Simulation summary

When orthorhombic PdNi2AgSn2 [Cmmm, orthorhombic] is calculated with HSE03, the lowest optical phonon at the zone centre (negative if imaginary) is 24.09 cm⁻¹. When tetragonal HfTaNb2Ge2 [I4mm, tetragonal] is calculated with HSE06, the lowest optical phonon at the zone centre (negative if imaginary) is 81.79 cm⁻¹.